Simulation summary

Crystal; Symmetry; System; Functional; Remark; Relaxation volume (charge -2, Fermi level at the valence band top) [Å³]; Relaxation volume (charge -2, Fermi level at the conduction band bottom) [Å³]; Slope of the formation energy with tensile biaxial strain in the (001) plane (charge -2, Fermi level at the valence band top) [meV/%]; Slope of the formation energy with tensile strain under uniaxial stress along [100] (charge -2, Fermi level at the valence band top, minimum over orientations) [meV/%]; Slope of the formation energy with tensile strain under uniaxial stress along [100] (charge -2, Fermi level at the valence band top, maximum over orientations) [meV/%]
hexagonal La2O3; P-3m1; interstitial H next to interstitial H, in its lowest form at each charge; r2SCAN; "the pair may not be bound; not checked against measurements"; 6.4; 5.8; -225; -48; -34